DFT results

Q: What does PET-OMat-S (machine-learned potential) give for orthorhombic B2AlIn5Sb4As4 (Imm2, orthorhombic)?
A: The bulk modulus is 53 GPa.

Q: What does r2SCAN+SOC give for a neutral H interstitial in Mg10LaPd2 (P-1) (26-atom cell)?
A: The N(E) within ~0.4 eV of E_F is 0.455 states/eV per atom.

Q: What does PET-OMat-S (machine-learned potential) give for cubic CoPSe (P213, cubic)?
A: The cell volume per atom is 15 Å³/atom.

Task: estimate the SevenNet-0 (machine-learned potential) result for Pb substituting for Sc (site 1 of 3) in Sc3MnS6 (R3) (1 in 9).
Answer: substitution energy E_sub 4.2 eV